DFT results

At the rev-vdW-DF2 with spin-orbit coupling level, the ZrSe$_2$ monolayer supported on a polar α-In$_2$Se$_3$-like Al$_2$Se$_3$ monolayer (1×1 ZrSe$_2$ overlayer on the sixfold side of a 1×1 polar layer strained to match it, polarization directed away from the overlayer) (remark: not checked against measurements) shows a valence band edge of ZrSe2 relative to the vacuum below the polar layer of -3.817 eV, a conduction band offset (ZrSe2's edge minus the polar layer's) of -0.376 eV and a conduction band edge of ZrSe2 relative to the vacuum below the polar layer of -3.581 eV.